First-principles data

InGaZnO4 in the amorphous phase, O atom (bonded to 1 In and 2 Ga at 1.81 to 2.07 Å), no defects, quench #6 by HSE06 on r2SCAN geometries (remark: such values missed their lab check; a learned potential made the glass) -> C_Q (e²qQ/h) of ¹⁷O 5.72 MHz